Calculated properties

## TaMoS₃Se (P-3m1, #164), neutral v_{Se}, 36-atom cell, from the pure elements
r2SCAN+rVV10 results
defect formation enthalpy ΔHf: 2.44 eV

## Ag₂GaAlSe₄ (I-4, #82), neutral v_{Al}, 32-atom cell, from the pure elements
GGA-PBEsol results
defect formation enthalpy ΔHf: 3.93 eV

## WV3SeTe7 (R3m), neutral V vacancy (site 2 of 3), 36-atom cell, from the pure elements
HSE06 results
remark: doubtful: it includes the strain energy of another functional's geometry
defect formation enthalpy ΔHf: 2.71 eV

## ZrTi₃V₂Si₆ (Pm, #6), neutral Nᵢ, 24-atom cell, from the pure elements
GGA-PBEsol results
defect formation enthalpy ΔHf: -0.93 eV

## B₃N₂As (P3m1, #156), neutral B_{As} (site 2 of 2), 48-atom cell, from the pure elements
TM results
remark: doubtful: it includes the strain energy of another functional's geometry
defect formation enthalpy ΔHf: -3.19 eV

## MgRuCoSi (F-43m, #216), neutral Si_{Mg}, 32-atom cell, from the pure elements
r2SCAN+rVV10 results
defect formation enthalpy ΔHf: -2.04 eV

## Ga₂AlN₃ (Pm, #6), neutral v_{N} (site 6 of 6), 24-atom cell, from the pure elements
HSE06 results
remark: doubtful: it includes the strain energy of another functional's geometry
defect formation enthalpy ΔHf: 3.91 eV

## Pd₃As (P1, #1), neutral Hᵢ, 32-atom cell, Pd-rich
r²SCAN results
defect formation enthalpy ΔHf: 0.18 eV

## ZrIrGa5 (P4/mmm), neutral Ir vacancy, 28-atom cell, from the pure elements
PET-OMat-S (machine-learned potential) results
defect formation enthalpy ΔHf: 1.85 eV

## Ga6Te3Se2S (Cm), neutral S-on-Se antisite (site 1 of 2), 36-atom cell, from the pure elements
HSE06+D3(BJ) results
remark: doubtful: it includes the strain energy of another functional's geometry
defect formation enthalpy ΔHf: -0.26 eV

## Ag₂ZnSnS₂Te₂ (Fmm2, #42), neutral Neᵢ, 32-atom cell, from the pure elements
r2SCAN+rVV10 results
defect formation enthalpy ΔHf: 0.87 eV

## Mg3HfNi4 (P4/mmm), neutral Mg vacancy (next to 1 Hf, 5 Mg and 8 Ni), 32-atom cell, from the pure elements
r2SCAN+SOC results
remark: doubtful: it includes the strain energy of another functional's geometry
defect formation enthalpy ΔHf: 2.34 eV

## Cu₂Te (dicopper telluride) (C2/m, #12), neutral v_{Cu} (9-fold site), 24-atom cell, Te-rich
HSE06+D3(BJ) results
remark: doubtful: it includes the strain energy of another functional's geometry
defect formation enthalpy ΔHf: 0.40 eV

## Sc₁₂TiIn₃ (P4/mmm, #123), neutral Ti_{Sc} (site 3 of 5), 32-atom cell, from the pure elements
r2SCAN+rVV10 results
defect formation enthalpy ΔHf: 0.61 eV

## Ga₄Al₂PAs₅ (R3, #146), neutral v_{Al} (site 2 of 2), 48-atom cell, from the pure elements
LDA results
remark: doubtful: it includes the strain energy of another functional's geometry
defect formation enthalpy ΔHf: 3.95 eV

## BaRh₂Si₉ (P-1, #2), neutral v_{Rh} (site 2 of 2), 48-atom cell, from the pure elements
PET-OMAD-S (machine-learned potential) results
defect formation enthalpy ΔHf: 4.42 eV

## YSc₂Pd₄In (R-3m, #166), neutral Sc_{Y}, 32-atom cell, from the pure elements
PET-OMat-S (machine-learned potential) results
defect formation enthalpy ΔHf: -0.22 eV

## Zn₈SSe₇ (P1, #1), neutral v_{Se} (site 1 of 5), 32-atom cell, from the pure elements
r2SCAN+rVV10 results
defect formation enthalpy ΔHf: 3.86 eV

## LiVN₂ (I-42d, #122), neutral Va_{Li}, 40-atom cell, from the pure elements
r2SCAN+rVV10 results
defect formation enthalpy ΔHf: 4.49 eV

## Mg₅CuZn₄ (P4/mmm, #123), neutral v_{Mg} (site 3 of 3), 40-atom cell, from the pure elements
GGA-PBEsol results
defect formation enthalpy ΔHf: 0.75 eV

## IrAgCu₆ (P4/mmm, #123), neutral v_{Cu} (next to 2 Ag, 8 Cu and 2 Ir), 32-atom cell, from the pure elements
LDA results
remark: doubtful: it includes the strain energy of another functional's geometry
defect formation enthalpy ΔHf: 1.81 eV

## Mg₂GaBiO₆ (R3, #146), neutral v_{Bi}, 40-atom cell, from the pure elements
PET-OMat-S (machine-learned potential) results
defect formation enthalpy ΔHf: 8.67 eV

## TaPt (Pmma, #51), neutral Pt_{Ta} (site 1 of 2), 24-atom cell, Ta-rich
GAM results
remark: doubtful: it includes the strain energy of another functional's geometry
defect formation enthalpy ΔHf: 1.02 eV

## Al₃NP₂ (P-4m2, #115), neutral N_{P} (site 1 of 3), 48-atom cell, from the pure elements
MS0 results
remark: doubtful: it includes the strain energy of another functional's geometry
defect formation enthalpy ΔHf: -0.76 eV